First-principles data

compound & symmetry & method & result \\
\hline
niobium phosphide & P-6m2 & r2SCAN & mean phonon frequency (Nb) 214 cm-1; mean phonon frequency (P) 329 cm-1 \\
H₉Si₃N & P-1 & r²SCAN+rVV10 & mean phonon frequency (N) 612 cm-1; mean phonon frequency (H) 1192 cm-1; mean phonon frequency (Si) 334 cm-1 \\
Al₂GaScO₆ & C2/c & r2SCAN & mean phonon frequency (Sc) 293 cm-1; mean phonon frequency (Ga) 216 cm-1; mean phonon frequency (Al) 469 cm-1; mean phonon frequency (O) 487 cm-1 \\
ZnGeAsP & R3m & r2SCAN & mean phonon frequency 204 cm-1; Debye temperature of the mean phonon frequency 392 K; widest phonon gap 88 cm-1; zero point energy 38.0 meV/atom; isochoric specific heat at 298 K 0.371 J/(g K) \\
SmZrF7 & P21 & r2SCAN & mean phonon frequency (Sm) 153 cm-1; mean phonon frequency (Zr) 249 cm-1; mean phonon frequency (F) 273 cm-1 \\
AlScZnO₄ & Imma & r2SCAN & mean phonon frequency (Zn) 180 cm-1; mean phonon frequency (Sc) 309 cm-1; mean phonon frequency (Al) 391 cm-1; mean phonon frequency (O) 474 cm-1 \\
CsOH·3H₂O & P2₁/c & r²SCAN+rVV10 & mean phonon frequency (Cs) 50 cm-1; mean phonon frequency (O) 348 cm-1; mean phonon frequency (H) 1674 cm-1 \\
ScCu₂YTe₄ & P2/m & r²SCAN+rVV10 & mean phonon frequency (Y) 128 cm-1; mean phonon frequency (Cu) 119 cm-1; mean phonon frequency (Sc) 168 cm-1; mean phonon frequency (Te) 109 cm-1 \\
BiIn2GaS6 & P21/m & r²SCAN+rVV10 & mean phonon frequency (Bi) 78 cm-1; mean phonon frequency (In) 119 cm-1; mean phonon frequency (Ga) 176 cm-1; mean phonon frequency (S) 240 cm-1 \\
K₂CaSi₂O₈C & P6₃22 & r2SCAN & mean phonon frequency (K) 137 cm-1; mean phonon frequency (Ca) 218 cm-1; mean phonon frequency (Si) 594 cm-1; mean phonon frequency (C) 1024 cm-1; mean phonon frequency (O) 488 cm-1 \\
C14 FeBe2 & P63/mmc & r2SCAN & mean phonon frequency (Fe) 236 cm-1; mean phonon frequency (Be) 549 cm-1 \\
TaLa₃O₇ & P-1 & r2SCAN & mean phonon frequency (La) 139 cm-1; mean phonon frequency (Ta) 169 cm-1; mean phonon frequency (O) 382 cm-1 \\